crystal, symmetry, theory, result
monoclinic CsEuAsS₃, P2₁/c, r²SCAN+rVV10, mean Bader charge on cesium atoms 0.81 e; mean Bader charge on europium atoms 1.52 e; mean Bader charge on arsenic atoms 0.71 e; mean Bader charge on sulfur atoms -1.01 e
orthorhombic KMnAlF₆, Pnma, r²SCAN+U, mean Bader charge on potassium atoms 0.92 e; mean Bader charge on manganese atoms 1.66 e; mean Bader charge on aluminum atoms 2.64 e; mean Bader charge on fluorine atoms -0.87 e
rhombohedral Ca₃Ni₇C₂, R3̄m, r2SCAN, mean Bader charge on calcium atoms 1.27 e; mean Bader charge on nickel atoms -0.26 e; mean Bader charge on carbon atoms -1.00 e
Nb3WMn4, Pmmm, r2SCAN, mean Bader charge on niobium atoms 0.79 e; mean Bader charge on tungsten atoms -0.09 e; mean Bader charge on manganese atoms -0.57 e
Cs2NaBiCl6, Fm-3m, r²SCAN+rVV10, mean Bader charge on cesium atoms 0.89 e; mean Bader charge on sodium atoms 0.88 e; mean Bader charge on bismuth atoms 1.77 e; mean Bader charge on chlorine atoms -0.74 e
cubic Rb₂SnI₆, -, r²SCAN+rVV10, mean Bader charge on rubidium atoms 0.87 e; mean Bader charge on tin atoms 1.34 e; mean Bader charge on iodine atoms -0.51 e
monoclinic LiSr₂Co₂N₃, C2/c, r2SCAN, mean Bader charge on lithium atoms 0.85 e; mean Bader charge on strontium atoms 1.45 e; mean Bader charge on cobalt atoms 0.50 e; mean Bader charge on nitrogen atoms -1.58 e
Ti3AuC2, P63/mmc, r2SCAN, mean Bader charge on titanium atoms 1.66 e; mean Bader charge on gold atoms -1.10 e; mean Bader charge on carbon atoms -1.94 e